At the r2SCAN+rVV10 level, the reaction Co(CO)3(NO) → Co(CO)2(NO)* + CO (neutral ligand's displacement) on hydroxylated α-Al2O3(0001), with 15.3 bridging OH per nm² (1.37 nm² cell) (remark: not checked against measurements) shows an E$_{a}$ (relative to the adsorbed state) of 1.43 eV, an apparent barrier referenced to separated reactants of 0.92 eV, a reverse activation barrier measured from the adsorbed final state of 0.66 eV and an E$_{a}$,overall incl. desorption (largest energy increase from any state to a later one) of 1.43 eV.